| crystal | symmetry | system | method | remark | result |
|---|---|---|---|---|---|
| WMn6O12 | R-3, no. 148 | - | DFT-r2SCAN | - | volume 10.3 Å³ per atom |
| HfCa3O5 | P2_1/c, no. 14 | - | DFT-r2SCAN | - | density 5.23 g/cm³; energy above competing phases 36 meV/atom; cohesive energy 6.40 eV/atom |
| Zn3Co2Sb4 | C2/c, no. 15 | - | r²SCAN+rVV10 | - | density 7.87 g/cm³; energy above competing phases 83 meV/atom; cohesive energy 2.95 eV/atom; states at Fermi level 0.47 per eV per atom |
| V4O5 | I4/m, no. 87 | - | DFT-r2SCAN | - | formation energy -2.47 eV per atom |
| ThC | Cmcm | (131) surface | DFT-r2SCAN | - | surface energy 1.01 J/m² |
| Cu5SeS4 | P-3m1, no. 164 | - | r²SCAN+rVV10 | - | density 5.05 g/cm³; energy above competing phases 17 meV/atom; cohesive energy 3.82 eV/atom; states at Fermi level 0.61 per eV per atom |
| GaBi3Se6 | C2/m, no. 12 | - | r²SCAN+rVV10 | - | volume 28.3 Å³ per atom |
| NaNi4O8 | C2/m | - | DFT-r2SCAN | - | formation energy -1.09 eV per atom |
| K2HgSn | P63/mmc | - | r²SCANh | - | density 4.64 g/cm³; energy above competing phases 44 meV/atom |
| Fe6TeO12 | R-3, no. 148 | transition: Néel | HSE06 fit to orders | - | Curie-Weiss temperature by the fit to orders in HSE06 -562 K |
| Fe8Nb3Hf | P3m1, no. 156 | - | DFT-r2SCAN | - | bulk modulus 167 GPa |
| GaLa3P4 | R3m, no. 160 | - | r²SCAN+rVV10 | - | magnetic moment 0.00 μB per atom |
| MnCr2 | P-3m1, no. 164 | (10-11) facet | r²SCAN+rVV10 | - | work function 3.79 eV |
| Fe5Mn5Si6 | Amm2, no. 38 | - | DFT-r2SCAN | the crystal is unstable | energy given off on taking up solid S 1.77 eV per S atom |
| CuMnBaAsTe | P4/nmm, no. 129 | - | DFT-HSE06 | - | calculated band gap 1.02 eV |
| Ca2SnS4 | P2/m | - | r²SCAN+rVV10 | - | volume 22.5 Å³ per atom |
| Ru3TaB | Pm-3m, no. 221 | (111) facet | DFT-r2SCAN | - | work function 5.23 eV |
| Ba2ReO3N | Immm | - | DFT-r2SCAN | - | bulk modulus 136 GPa |
| AlNiO2 | P2_1/m, no. 11 | double counting: following, bands: r2scan, kelvin: 600 | r²SCAN+DMFT at 600 K, paramagnetic | - | gap of the paramagnet by DMFT 0.0 eV; paramagnet's largest lasting local moment along one axis by DMFT 0.48 μB; largest instantaneous local moment along one axis by DMFT 1.06 μB |
| Sc2HgSiO6 | C2/c, no. 15 | - | r²SCAN+rVV10 | - | magnetic moment 0.00 μB per atom |
| YCaNaTe3 | P3m1, no. 156 | - | DFT-r2SCAN | - | magnetic moment 0.00 μB per atom |
| HfMn2C2 | P-3m1 | compare: mixture | BEEF-vdW against the same mixture relaxed again | - | energy in BEEF-vdW above the mixture of its competing phases 45 meV per atom |
| Ti2Ge2O5 | P2221 | - | r²SCAN+U | - | volume 13.2 Å³ per atom |
| VSn2MgO6 | R3, no. 146 | - | r²SCAN+U | - | shear modulus 82 GPa; Young's modulus 212 GPa |